At the BLYP level, Cs2RbLaF6 in #225 shows a lowest optical phonon at the zone centre (negative if imaginary) of -92.72 cm⁻¹.
According to SevenNet-l3i5+D3(BJ) (machine-learned potential), LiO2F in #138 has a lowest optical phonon at the zone centre (negative if imaginary) of -158.0 cm⁻¹.
According to SevenNet-l3i5 (machine-learned potential), Cu3Se2 in #155 has a lowest optical phonon at the zone centre (negative if imaginary) of 92.60 cm⁻¹.
According to SevenNet-l3i5 (machine-learned potential), Gd4PtHg2Ga in #47 (uniaxial [010] strain of -1.5%) has a lowest optical phonon at the zone centre (negative if imaginary) of 13.85 cm⁻¹.
According to PET-OMat-S (machine-learned potential), HfCrAl6 in #123 has a lowest optical phonon at the zone centre (negative if imaginary) of 121.8 cm⁻¹.
At the PET-OMAD-S (machine-learned potential) level, ScGaV2O8 in P-1 shows a lowest optical phonon at the zone centre (negative if imaginary) of 92.52 cm⁻¹.
At the PBEsol level, TaIr2 in #227 shows a lowest optical phonon at the zone centre (negative if imaginary) of -109.6 cm⁻¹.
At the SevenNet-0 (machine-learned potential) level, Y3Ru4Sb in R-3m shows a lowest optical phonon at the zone centre (negative if imaginary) of 70.75 cm⁻¹.
According to PET-MAD-S 1.6 (machine-learned potential), Cd4AgAl3 in P4/mmm has a lowest optical phonon at the zone centre (negative if imaginary) of 24.52 cm⁻¹.
According to PET-OMAD-S (machine-learned potential), In2HgTe2 in P21/m has a lowest optical phonon at the zone centre (negative if imaginary) of 18.70 cm⁻¹.
At the SevenNet-0 (machine-learned potential) level, CuNiAgIn in #25 shows a lowest optical phonon at the zone centre (negative if imaginary) of 55.23 cm⁻¹.
At the rVV10 level, Sc2OS2 in #129 shows a lowest optical phonon at the zone centre (negative if imaginary) of 27.39 cm⁻¹.
According to PBEsol, Nb10Mo in #12 has a lowest optical phonon at the zone centre (negative if imaginary) of 115.6 cm⁻¹.
At the r²SCAN level, In2Si in Fm-3m shows a lowest optical phonon at the zone centre (negative if imaginary) of 104.1 cm⁻¹.
According to rVV10, C16H28N2S2Zn in #5 has a lowest optical phonon at the zone centre (negative if imaginary) of 14.67 cm⁻¹.
At the PET-OMat-S (machine-learned potential) level, Cr3NbV2N6 in #156 shows a lowest optical phonon at the zone centre (negative if imaginary) of 74.43 cm⁻¹.
According to MACE-MPA-0 (machine-learned potential), CoInPd4 in #6 has a lowest optical phonon at the zone centre (negative if imaginary) of 63.73 cm⁻¹.
At the PBEsol level, CsAuZnSe2 in #67 shows a lowest optical phonon at the zone centre (negative if imaginary) of 38.32 cm⁻¹.
At the PBEsol level, PbNiO3 in #221 shows a lowest optical phonon at the zone centre (negative if imaginary) of -72.47 cm⁻¹.
According to MACE-MPA-0 (machine-learned potential), Lu2CN2O2 in #194 has a lowest optical phonon at the zone centre (negative if imaginary) of 32.00 cm⁻¹.
According to MACE-MPA-0 (machine-learned potential), Fe2Ru5Si in Pbam (remark: not the ground state) has a lowest optical phonon at the zone centre (negative if imaginary) of 39.99 cm⁻¹.
At the PBEsol level, InTaF6 in #148 (remark: doubtful) shows a lowest optical phonon at the zone centre (negative if imaginary) of 30.54 cm⁻¹.
According to MACE-MPA-0 (machine-learned potential), Nb2Os3Co in R-3m has a lowest optical phonon at the zone centre (negative if imaginary) of -67.33 cm⁻¹.
At the PBEsol level, LaSO in #64 (under +1.2% shear between [100] and [001]) shows a lowest optical phonon at the zone centre (negative if imaginary) of 66.86 cm⁻¹, a mean electronic relative permittivity of 6.072 and a long-wavelength refractive index (mean over directions) of 2.464.
At the PBEsol level, BiO2 in C2/c shows a lowest optical phonon at the zone centre (negative if imaginary) of 52.08 cm⁻¹, a mean electronic relative permittivity of 7.512 and a long-wavelength refractive index (mean over directions) of 2.741.
According to BEEF-vdW, Li2GeCl4 in #139 has a lowest optical phonon at the zone centre (negative if imaginary) of -234.0 cm⁻¹.
According to SevenNet-l3i5 (machine-learned potential), MgLa2HfO6 in #148 has a lowest optical phonon at the zone centre (negative if imaginary) of -40.61 cm⁻¹.
According to HSE06, YTiVIr2 in I-4m2 has a lowest optical phonon at the zone centre (negative if imaginary) of 117.4 cm⁻¹.
According to PET-OMat-S (machine-learned potential), PbMg2ZnTe4 in Pmm2 has a lowest optical phonon at the zone centre (negative if imaginary) of 22.49 cm⁻¹.
At the HSE06 level, Ru2AgNiAl4 in #99 shows a lowest optical phonon at the zone centre (negative if imaginary) of 73.25 cm⁻¹.
At the r²SCAN+D3(BJ) level, C18H16N2O4 in #2 (pressure: 1.5 GPa) shows a lowest optical phonon at the zone centre (negative if imaginary) of 69.33 cm⁻¹.
At the PET-OMAD-S (machine-learned potential) level, RbYBiH in R3m shows a lowest optical phonon at the zone centre (negative if imaginary) of 48.88 cm⁻¹.